Calculated properties

[PBEsol] HfO2: monoclinic HfO2 with 3 O added, in charge state −2, structure e5166b: energy from the start = -0.11 eV
[PBEsol] Si: the Si(001) surface with 2 F and 2 O added, structure 4f9a40: energy from the start = -1.12 eV
[DFT-r2SCAN] ZrO2: monoclinic ZrO2 with 1 N, 1 Ti and 1 H added, and 1 Zr removed, in charge state −2, structure 09acce: energy from the start = -2.73 eV
[PBEsol] SiC: 4H-SiC with 2 C and 1 O added, and 1 Si removed, structure badfee: energy from the start = -2.59 eV
[PBEsol] MoS2: monolayer MoS2 with 1 Mo and 3 Si added, structure c4dd64: energy from the start = -2.68 eV